{"formula": "hydroxylated monoclinic HfO2(-111) surface (2.3 terminal OH/nm², 2.3 bridging OH/nm²)", "case": "surface O atom (bonded to Hf, and to Si of the adsorbate; accepting an H bond from O; level with the adsorbate-free surface's top heavy atom) beside the adsorbed product of the step O-H* + Si(nPr)(OMe)3 → O-Si(nPr)(OMe)2* + MeOH, adsorbate coverage of 0.76 per nm²", "xc": "r2SCAN ΔSCF on r2SCAN+rVV10 geometries", "remark": "its lab check passed, but had no case like this; the product may have lower forms", "oxygen 1s ionisation energy referred to the adsorbate-free surface's vacuum level after calibration against a single measured line [eV]": 535.09, "ΔBE(O 1s) vs. the substrate peak [eV]": -0.11, "ΔBE_initial(O 1s) vs. substrate peak [eV]": -0.68, "O 1s XPS shift due to final-state effects, measured from the substrate's own peak [eV]": 0.57}
{"formula": "bare alpha-Al2O3 (0001)", "case": "O atom (in C3H5O2; bonded to C; accepting an H bond from O) of reacted EtCOOH (split into C3H5O2 (on Al) and H (on O)), adsorbate coverage of 0.73 per nm²", "xc": "r2SCAN ΔSCF on r2SCAN+rVV10 geometries", "remark": "other products may be lower", "oxygen 1s ionisation energy referred to the adsorbate-free surface's vacuum level after calibration against a single measured line [eV]": 537.03, "ΔBE(O 1s) vs. the substrate peak [eV]": 1.69, "ΔBE_initial(O 1s) vs. substrate peak [eV]": 1.12, "O 1s XPS shift due to final-state effects, measured from the substrate's own peak [eV]": 0.57}
{"formula": "α-cristobalite SiO2(101) with 4.9 single silanols per nm²", "case": "surface O atom (bonded to H and Si, and to Al of the adsorbate; donating an H bond to O; 0.1 Å below the adsorbate-free surface's top heavy atom) beside intact adsorbed Al(iBu)3, coverage 0.61 per nm²", "xc": "r2SCAN ΔSCF on r2SCAN+rVV10 geometries", "remark": "its lab check passed, but had no case like this", "oxygen 1s ionisation energy referred to the adsorbate-free surface's vacuum level after calibration against a single measured line [eV]": 539.16, "ΔBE(O 1s) vs. the substrate peak [eV]": 1.18, "ΔBE_initial(O 1s) vs. substrate peak [eV]": 1.08, "O 1s XPS shift due to final-state effects, measured from the substrate's own peak [eV]": 0.10}
{"formula": "bare Mo(110) surface", "case": "O atom (bonded to C and Al, and to 2 Mo of the surface) of intact adsorbed AlMe2(OiPr), adsorbate coverage of 0.89 per nm²", "xc": "PBEsol ΔSCF on r2SCAN+rVV10 geometries", "remark": "its lab check passed, but had no case like this; at best metastable, as a reacted form is lower", "binding energy Eb of the oxygen 1s level with respect to the Fermi energy after calibration to one experimental line [eV]": 532.23}
{"formula": "amorphous InGaZnO4 bearing 6.9 OH groups per square nanometer", "case": "surface O atom (bonded to H and Ga, and to Ga of the adsorbate; donating an H bond to O; level with the adsorbate-free surface's top heavy atom) beside intact adsorbed GaMe3, adsorbate coverage of 0.86 per nm²", "xc": "r2SCAN ΔSCF on r2SCAN+rVV10 geometries", "remark": "its lab check passed, but had no case like this; one small patch, and a learned potential made the glass; the surface is metastable, as it has a lower form; at best metastable, as a reacted form is lower", "oxygen 1s ionisation energy referred to the adsorbate-free surface's vacuum level after calibration against a single measured line [eV]": 536.80, "ΔBE(O 1s) vs. the substrate peak [eV]": 2.25, "ΔBE_initial(O 1s) vs. substrate peak [eV]": 0.95, "O 1s XPS shift due to final-state effects, measured from the substrate's own peak [eV]": 1.30}